Calculated properties

According to r²SCAN+rVV10, Lu1 O19 Ta7 (P-6c2, No. 188) has a max. AOFM for longitudinal acoustic waves of 2.89 10⁻¹⁵ s³/kg, a maximum n⁷p²/(ρv) for Brillouin scattering of 225 10⁻⁹ m² s/kg, a pressure derivative of the average refractive index (dn/dP) of -0.37 10⁻³ per GPa and a maximum stress-optic coefficient of 20.08 per TPa.
At the r²SCAN+rVV10 level, Zn2TiO4 (dizinc titanate) (P4_322, No. 95) shows a max. AOFM for longitudinal acoustic waves of 0.89 10⁻¹⁵ s³/kg, a maximum n⁷p²/(ρv) for Brillouin scattering of 81.5 10⁻⁹ m² s/kg, a pressure derivative of the average refractive index (dn/dP) of -0.05 10⁻³ per GPa and a maximum stress-optic coefficient of 7.60 per TPa.
According to r²SCAN+rVV10, Cd2 Mg1 Se4 Zn1 (I-4, No. 82) has a max. AOFM for longitudinal acoustic waves of 4.99 10⁻¹⁵ s³/kg, a maximum n⁷p²/(ρv) for Brillouin scattering of 16.5 10⁻⁹ m² s/kg, a pressure derivative of the average refractive index (dn/dP) of -2.72 10⁻³ per GPa and a maximum stress-optic coefficient of 28.96 per TPa.
According to r²SCAN+rVV10, CuC3N3H5SBr (P21/c) has a max. AOFM for longitudinal acoustic waves of 62.30 10⁻¹⁵ s³/kg, a maximum n⁷p²/(ρv) for Brillouin scattering of 943.3 10⁻⁹ m² s/kg and a pressure derivative of the average refractive index (dn/dP) of 48.50 10⁻³ per GPa.
According to r²SCAN+rVV10, Cu1 Ga1 Mg2 S4 (I-42m, No. 121) has a max. AOFM for longitudinal acoustic waves of 1.79 10⁻¹⁵ s³/kg, a maximum n⁷p²/(ρv) for Brillouin scattering of 139 10⁻⁹ m² s/kg, a pressure derivative of the average refractive index (dn/dP) of 0.94 10⁻³ per GPa and a maximum stress-optic coefficient of 19.86 per TPa.
According to r²SCAN+rVV10, Ge1 In1 Te3 (P-31m, No. 162) has a max. AOFM for longitudinal acoustic waves of 4462.4 10⁻¹⁵ s³/kg, a maximum n⁷p²/(ρv) for Brillouin scattering of 10367.9 10⁻⁹ m² s/kg, a pressure derivative of the average refractive index (dn/dP) of 140.29 10⁻³ per GPa and a maximum stress-optic coefficient of 213.76 per TPa.
At the r²SCAN+rVV10 level, Al1 Cu1 Hg2 S4 (I-4, No. 82) shows a max. AOFM for longitudinal acoustic waves of 112.60 10⁻¹⁵ s³/kg, a maximum n⁷p²/(ρv) for Brillouin scattering of 1213 10⁻⁹ m² s/kg, a pressure derivative of the average refractive index (dn/dP) of -19.78 10⁻³ per GPa and a maximum stress-optic coefficient of 56.17 per TPa.
According to r²SCAN+rVV10, AgZn3GaS5 (P1) has a max. AOFM for longitudinal acoustic waves of 2.37 10⁻¹⁵ s³/kg, a maximum n⁷p²/(ρv) for Brillouin scattering of 138.2 10⁻⁹ m² s/kg, a pressure derivative of the average refractive index (dn/dP) of 1.78 10⁻³ per GPa and a maximum stress-optic coefficient of 20 per TPa.
According to r²SCAN+rVV10, PbNb2O6 (lead niobate) (C2/c, No. 15) has a max. AOFM for longitudinal acoustic waves of 8.56 10⁻¹⁵ s³/kg, a maximum n⁷p²/(ρv) for Brillouin scattering of 384.4 10⁻⁹ m² s/kg, a pressure derivative of the average refractive index (dn/dP) of 7.11 10⁻³ per GPa and a maximum stress-optic coefficient of 11.1 per TPa.
According to r²SCAN+rVV10, As3 Ca2 Cu1 Mg2 (P6_3/mmc, No. 194) has a max. AOFM for longitudinal acoustic waves of 17.63 10⁻¹⁵ s³/kg, a maximum n⁷p²/(ρv) for Brillouin scattering of 49.0 10⁻⁹ m² s/kg, a pressure derivative of the average refractive index (dn/dP) of -3.43 10⁻³ per GPa and a maximum stress-optic coefficient of 20.98 per TPa.
At the r²SCAN+rVV10 level, Th3N4 (trithorium tetranitride) (R-3m, No. 166) shows a max. AOFM for longitudinal acoustic waves of 11.21 10⁻¹⁵ s³/kg, a maximum n⁷p²/(ρv) for Brillouin scattering of 175 10⁻⁹ m² s/kg, a pressure derivative of the average refractive index (dn/dP) of 3.85 10⁻³ per GPa and a maximum stress-optic coefficient of 11.34 per TPa.
According to r²SCAN+rVV10, Ba1 Cu1 S3 Y1 (Cmcm, No. 63) has a max. AOFM for longitudinal acoustic waves of 11.72 10⁻¹⁵ s³/kg, a maximum n⁷p²/(ρv) for Brillouin scattering of 572.7 10⁻⁹ m² s/kg, a pressure derivative of the average refractive index (dn/dP) of 12.30 10⁻³ per GPa and a maximum stress-optic coefficient of 10 per TPa.
At the r²SCAN+rVV10 level, Pb2B2O5 (P1) shows a max. AOFM for longitudinal acoustic waves of 31.53 10⁻¹⁵ s³/kg, a maximum n⁷p²/(ρv) for Brillouin scattering of 540 10⁻⁹ m² s/kg, a pressure derivative of the average refractive index (dn/dP) of 17.27 10⁻³ per GPa and a maximum stress-optic coefficient of 15.04 per TPa.
At the r²SCAN+rVV10 level, Sr4Zr3TiO12 (P-1) shows a max. AOFM for longitudinal acoustic waves of 0.64 10⁻¹⁵ s³/kg, a maximum n⁷p²/(ρv) for Brillouin scattering of 35.0 10⁻⁹ m² s/kg, a pressure derivative of the average refractive index (dn/dP) of -0.17 10⁻³ per GPa and a maximum stress-optic coefficient of 5.24 per TPa.
At the r²SCAN+rVV10 level, CuAlTeSe (Cc) shows a max. AOFM for longitudinal acoustic waves of 10.13 10⁻¹⁵ s³/kg, a maximum n⁷p²/(ρv) for Brillouin scattering of 177.3 10⁻⁹ m² s/kg, a pressure derivative of the average refractive index (dn/dP) of -1.44 10⁻³ per GPa and a maximum stress-optic coefficient of 36.6 per TPa.
According to r²SCAN+rVV10, γ-CuBr (F-43m) has a max. AOFM for longitudinal acoustic waves of 17.22 10⁻¹⁵ s³/kg, a maximum n⁷p²/(ρv) for Brillouin scattering of 514.7 10⁻⁹ m² s/kg, a pressure derivative of the average refractive index (dn/dP) of 5.89 10⁻³ per GPa and a maximum stress-optic coefficient of 68.8 per TPa.
According to r²SCAN+rVV10, orthorhombic perovskite zinc metagermanate has a max. AOFM for longitudinal acoustic waves of 2.15 10⁻¹⁵ s³/kg, a maximum n⁷p²/(ρv) for Brillouin scattering of 105 10⁻⁹ m² s/kg, a pressure derivative of the average refractive index (dn/dP) of -3.74 10⁻³ per GPa and a maximum stress-optic coefficient of 2.33 per TPa.
According to r²SCAN+rVV10, Cd3 Mg1 S4 (P-43m, No. 215) has a max. AOFM for longitudinal acoustic waves of 3.44 10⁻¹⁵ s³/kg, a maximum n⁷p²/(ρv) for Brillouin scattering of 49.5 10⁻⁹ m² s/kg, a pressure derivative of the average refractive index (dn/dP) of -0.52 10⁻³ per GPa and a maximum stress-optic coefficient of 29.8 per TPa.
At the r²SCAN+rVV10 level, La2O2(CO3) (lanthanum dioxide carbonate) (Ama2, No. 40) shows a max. AOFM for longitudinal acoustic waves of 1.14 10⁻¹⁵ s³/kg, a maximum n⁷p²/(ρv) for Brillouin scattering of 61.8 10⁻⁹ m² s/kg, a pressure derivative of the average refractive index (dn/dP) of 2.68 10⁻³ per GPa and a maximum stress-optic coefficient of 2.60 per TPa.
According to r²SCAN+rVV10, zinc-blende cadmium(II) selenide (F-43m, No. 216) has a max. AOFM for longitudinal acoustic waves of 13.82 10⁻¹⁵ s³/kg, a maximum n⁷p²/(ρv) for Brillouin scattering of 21.0 10⁻⁹ m² s/kg, a pressure derivative of the average refractive index (dn/dP) of -6.77 10⁻³ per GPa and a maximum stress-optic coefficient of 32.51 per TPa.
At the r²SCAN+rVV10 level, Ba1 Cu2 Ge1 Se4 (P3_121, No. 152) shows a max. AOFM for longitudinal acoustic waves of 31.61 10⁻¹⁵ s³/kg, a maximum n⁷p²/(ρv) for Brillouin scattering of 64.1 10⁻⁹ m² s/kg, a pressure derivative of the average refractive index (dn/dP) of -9.82 10⁻³ per GPa and a maximum stress-optic coefficient of 33.6 per TPa.
According to r²SCAN+rVV10, SrZnO2 (Pnma) has a max. AOFM for longitudinal acoustic waves of 0.96 10⁻¹⁵ s³/kg, a maximum n⁷p²/(ρv) for Brillouin scattering of 31.4 10⁻⁹ m² s/kg, a pressure derivative of the average refractive index (dn/dP) of 0.92 10⁻³ per GPa and a maximum stress-optic coefficient of 4.60 per TPa.
At the r²SCAN+rVV10 level, BaZrN2 (P4/nmm) shows a max. AOFM for longitudinal acoustic waves of 18.06 10⁻¹⁵ s³/kg, a maximum n⁷p²/(ρv) for Brillouin scattering of 206.5 10⁻⁹ m² s/kg, a pressure derivative of the average refractive index (dn/dP) of 5.18 10⁻³ per GPa and a maximum stress-optic coefficient of 22.1 per TPa.
According to r²SCAN+rVV10, In2 Mo1 O6 (P4_2/mnm, No. 136) has a max. AOFM for longitudinal acoustic waves of 4.75 10⁻¹⁵ s³/kg, a maximum n⁷p²/(ρv) for Brillouin scattering of 117 10⁻⁹ m² s/kg, a pressure derivative of the average refractive index (dn/dP) of -1.99 10⁻³ per GPa and a maximum stress-optic coefficient of 5.54 per TPa.
According to r²SCAN+rVV10, O5 Pa1 Ta1 (C2/c, No. 15) has a max. AOFM for longitudinal acoustic waves of 2.99 10⁻¹⁵ s³/kg, a maximum n⁷p²/(ρv) for Brillouin scattering of 97.0 10⁻⁹ m² s/kg, a pressure derivative of the average refractive index (dn/dP) of -0.21 10⁻³ per GPa and a maximum stress-optic coefficient of 7.51 per TPa.
According to r²SCAN+rVV10, Cu1 Ga5 S4 Se4 (P-42m, No. 111) has a max. AOFM for longitudinal acoustic waves of 12.86 10⁻¹⁵ s³/kg, a maximum n⁷p²/(ρv) for Brillouin scattering of 530 10⁻⁹ m² s/kg, a pressure derivative of the average refractive index (dn/dP) of 8.72 10⁻³ per GPa and a maximum stress-optic coefficient of 23.48 per TPa.
According to r²SCAN+rVV10, LaVO4 (lanthanum orthovanadate) (I4_1/a, No. 88) has a max. AOFM for longitudinal acoustic waves of 2.27 10⁻¹⁵ s³/kg, a maximum n⁷p²/(ρv) for Brillouin scattering of 93.0 10⁻⁹ m² s/kg, a pressure derivative of the average refractive index (dn/dP) of 3.63 10⁻³ per GPa and a maximum stress-optic coefficient of 9.47 per TPa.
According to r²SCAN+rVV10, X2-scandium monosilicate has a max. AOFM for longitudinal acoustic waves of 1.90 10⁻¹⁵ s³/kg, a maximum n⁷p²/(ρv) for Brillouin scattering of 83.5 10⁻⁹ m² s/kg, a pressure derivative of the average refractive index (dn/dP) of 3.54 10⁻³ per GPa and a maximum stress-optic coefficient of 6.67 per TPa.
At the r²SCAN+D4 level, epsilon-silver vanadium oxide (C2/m, No. 12) shows a max. AOFM for longitudinal acoustic waves of 41.21 10⁻¹⁵ s³/kg, a maximum n⁷p²/(ρv) for Brillouin scattering of 2332.1 10⁻⁹ m² s/kg, a pressure derivative of the average refractive index (dn/dP) of 24.12 10⁻³ per GPa and a maximum stress-optic coefficient of 13.6 per TPa.
At the r²SCAN+rVV10 level, hexagonal HoInO3 shows a max. AOFM for longitudinal acoustic waves of 0.78 10⁻¹⁵ s³/kg, a maximum n⁷p²/(ρv) for Brillouin scattering of 9.0 10⁻⁹ m² s/kg, a pressure derivative of the average refractive index (dn/dP) of -1.17 10⁻³ per GPa and a maximum stress-optic coefficient of 3.57 per TPa.
At the r²SCAN+rVV10 level, BaZn2O3 (Immm) shows a max. AOFM for longitudinal acoustic waves of 0.66 10⁻¹⁵ s³/kg, a maximum n⁷p²/(ρv) for Brillouin scattering of 15.3 10⁻⁹ m² s/kg, a pressure derivative of the average refractive index (dn/dP) of -0.86 10⁻³ per GPa and a maximum stress-optic coefficient of 6.67 per TPa.
At the r²SCAN+rVV10 level, orthorhombic bismuth orthotantalate shows a max. AOFM for longitudinal acoustic waves of 10.09 10⁻¹⁵ s³/kg, a maximum n⁷p²/(ρv) for Brillouin scattering of 445 10⁻⁹ m² s/kg, a pressure derivative of the average refractive index (dn/dP) of 6.28 10⁻³ per GPa and a maximum stress-optic coefficient of 10.68 per TPa.